VCoSi [I-4m2], cobalt-site nickel (Ni_Co), -1% biaxial strain in the (001) plane (indexed on the ordered cell), 12.5% Ni doping by GGA-PBEsol -> lattice constant a 3.753 Å, lattice constant c 5.417 Å, mean distance from the doped site to its 8 nearest neighbours 2.334 Å, change in volume per atom 0.209 %
AlPS4 [I222] by rev-vdW-DF2 -> lattice constant a 5.576 Å, lattice constant b 5.683 Å, lattice constant c 9.124 Å
Sr2GaVO6 [Fm-3m] by GGA-PBEsol -> lattice constant a 7.683 Å
β-GaSe by PBE+D3(BJ) -> lattice constant a 3.778 Å, lattice constant c 15.96 Å, density 5.008 g/cm³, mean distance to the nearest neighbour 2.467 Å, mean spacing of the layers 7.979 Å [experimental value: a = 3.759 Å (β (GaS type), β assignment uncertain), density = 5.03 g/cm³ (hexagonal)]